Computed values

Crystal & Functional & Net moment [μB per atom] \\
\hline
antiperovskite Sc3AlC & r²SCAN+rVV10 & 0.00 \\